Compound & Symmetry & System & Functional & Remark & Result \\
\hline
Zr$_{2}$Te(100) surface & C2/m & thickness t = 22.8 Å & PBEsol & - & workfunction 4.05 eV \\
Au$_{4}$YLa & - & (101) film, ca. 10 Å thick & PBEsol & doubtful & DOS within ~0.2 eV of E$_{F}$ 0.490 states/eV per atom \\
Mn4AuC2As & P-6m2 & (11-20) surface, 7.4 Å film & r2SCAN & - & γ$_{surf}$ 1.48 J/m^2 \\
In$_{5}$Co$_{2}$Zr$_{2}$Hf$_{2}$ & P2/m & neutral antisite cobalt on the indium sublattice (next to 1 Co, 4 Hf, 5 In and 2 Zr), calculated in a cell of 33 atoms & HISS & doubtful: the cells may be in different spin or electronic states, so their differences needn't come from the stated change & DOS within ~0.4 eV of E$_{F}$ 0.334 states/eV per atom \\
Al$_{3}$Pt$_{4}$La$_{2}$Si & P-4m2 & neutral antisite lanthanum on the aluminum sublattice (5-fold site), calculated in a cell of 30 atoms & HSE06 & - & DOS within ~0.4 eV of E$_{F}$ 0.435 states/eV per atom \\
BaGa2Al4 & Cmmm & (100) surface, 9.0 Å film & HSE06 & - & workfunction 3.52 eV \\
VRh & P4/mmm & W substituting for V, 1 in 16 & HISS & - & DOS within ~0.4 eV of E$_{F}$ 0.688 states/eV per atom \\
Ga$_{4}$PdSc & P2$_{1}$/m & neutral antisite palladium on the gallium sublattice (6-fold site), 24-site supercell, all Δμ = 0 relative to the elemental phases & r2SCAN & - & defect formation enthalpy ΔH$_{f}$ -1.01 eV \\
PtIr$_{5}$Sc$_{6}$ & Cmmm & - & PBEsol & - & calculated band gap 0.00 eV \\
monoclinic YKRb$_{2}$F$_{6}$ & - & neutral fluorine vacancy defect (site 2 of 3), calculated in a cell of 40 atoms & r2SCAN+rVV10 & - & net spin magnetization integrated over the cell 1 Bohr magnetons; largest local magnetic moment (spin contribution) 0.039 Bohr magnetons \\
ordered Zr$_{0.5}$Ti$_{0.5}$O$_{2}$(001) surface & C2/m & thickness t = 14.4 Å & r2SCAN & - & E$_{vac}$ − E$_{VBM}$ 6.48 eV \\
CuAuBa$_{2}$As$_{2}$ & P-6m2 & - & TM & - & DOS within ~0.4 eV of E$_{F}$ 0.197 states/eV per atom \\
NiPt$_{3}$Se$_{8}$ & R-3m & - & vdW-DF3-opt2 & - & DOS within ~0.4 eV of E$_{F}$ 0.257 states/eV per atom \\
CrB-type SrGe & - & strontium-site barium, 1 out of 16 & SevenNet-0 (machine-learned potential) & - & substitutional energy 0.01 eV \\
InAg$_{2}$La$_{5}$ & I4/mcm & neutral indium vacancy defect, calculated in a cell of 32 atoms & r2SCAN & - & DOS within ~0.4 eV of E$_{F}$ 1.224 states/eV per atom \\
Ag$_{3}$Hf & P4/nmm & - & PBEsol & - & elastic stiffness c33 127.0 GPa; elastic stiffness c44 72.20 GPa; Poisson's ratio ν$_{H}$ in the Hill approximation 0.368; longitudinal acoustic velocity (polycrystalline average) 3.780 km s⁻¹; transverse acoustic velocity v$_{T}$ in polycrystalline form 1.727 km s⁻¹; Debye temperature (elastic) 221.4 K \\
melilite-type CoSr$_{2}$Ge$_{2}$O$_{7}$ & - & neutral oxygen vacancy defect (next to 1 Co and 1 Ge), calculated in a cell of 48 atoms & r2SCAN & - & calculated largest energy gap near the Fermi level 1.360 eV; calculated E$_{gap}$ (HOMO-LUMO) 1.360 eV \\
Al$_{2}$S$_{3}$ & - & aluminum-site zinc (6-fold site) in a sheet, 1 out of 8 & r2SCAN & - & net spin magnetization integrated over the cell 1 Bohr magnetons; largest local magnetic moment (spin contribution) 0.227 Bohr magnetons \\
Cd$_{2}$KF$_{5}$ & Immm & - & HSE06 & - & calculated largest energy gap near the Fermi level 5.465 eV; calculated E$_{gap}$ (HOMO-LUMO) 5.465 eV \\
ScY$_{4}$Se$_{7}$ & Cm & neutral selenium vacancy defect (site 4 of 7), calculated in a cell of 36 atoms & r2SCAN & - & average displacement of first-nearest-neighbor atoms away from the defect site 0.066 Å; max. displacement of host atoms 0.114 Å \\
RuW$_{5}$Ta$_{6}$(001) surface & Immm & thickness t = 20.3 Å & N12 & doubtful: it includes the strain energy of another functional's geometry & γ$_{surf}$ 3.36 J/m^2 \\
Al$_{2}$AuZr & P4/mmm & neutral antisite aluminum on the gold sublattice, 32-site supercell, all Δμ = 0 relative to the elemental phases & HSE06 & doubtful: it includes the strain energy of another functional's geometry & defect formation enthalpy ΔH$_{f}$ -0.25 eV \\
full-Heusler Ga$_{2}$RhLi & - & neutral antisite lithium on the rhodium sublattice, calculated in a cell of 64 atoms & TM & - & DOS within ~0.4 eV of E$_{F}$ 0.348 states/eV per atom \\
Mo3Co & Pm-3n & - & r2SCAN & - & length of lattice vector a 4.879 Å; ρ 9.918 g cm⁻³; average nearest-neighbor distance ⟨d$_{NN}$⟩ 2.511 Å; Co–neighbour distance averaged over the 12 closest atoms 2.727 Å \\